## Sn5O6 (P21/c)
r2SCAN+rVV10 results
heat of formation: -1.56 eV/atom

## Hf8C4N (R-3m)
DFT (r2SCAN) results
heat of formation: -1.02 eV/atom

## Cu2Ga2Se3S (C2)
DFT (r2SCAN) results
heat of formation: -0.60 eV/atom

## AgAlSe0.75S1.25 (I-42d), disordered solid solution
DFT (r2SCAN) results
heat of formation: -0.84 eV/atom

## G-lanthanum pyrosilicate
DFT (r2SCAN) results
heat of formation: -3.48 eV/atom

## La3Nb0.5Sb0.5O7 (Cmcm), disordered solid solution
DFT (r2SCAN) results
remark: The cell didn't keep the structure that is given, since the atoms of one kind of site moved 0.12 Å together, so its values are those of a distorted form
heat of formation: -3.37 eV/atom

## FeNiP (P-62m)
DFT (r2SCAN) results
heat of formation: -0.42 eV/atom

## manganese(II) metaphosphate (C2/c)
r2SCAN+U results
heat of formation: -2.43 eV/atom

## Rh0.254Ni0.746 (Fm-3m), disordered solid solution
DFT (r2SCAN) results
heat of formation: 0.02 eV/atom

## ZrMoN2 (Pnma)
DFT (r2SCAN) results
heat of formation: -1.28 eV/atom

## La2W2O9 (P-1)
DFT (r2SCAN) results
heat of formation: -3.03 eV/atom
experimental value: formation enthalpy = -3707 kJ/mol

## Ni0.25Mn0.75TiO3 (R-3), random alloy
r2SCAN+U results
heat of formation: -2.75 eV/atom

## Sc2Co12P7 (P-6)
DFT (r2SCAN) results
heat of formation: -0.74 eV/atom

## Ge0.5Si0.5 (Fd-3m), disordered solid solution
DFT (r2SCAN) results
heat of formation: 0.01 eV/atom

## Y0.125Sc0.875VO4 (I41/amd), disordered solid solution
DFT (r2SCAN) results
heat of formation: -3.15 eV/atom

## CoNbO4 (C2/m)
DFT (r2SCAN) results
heat of formation: -2.20 eV/atom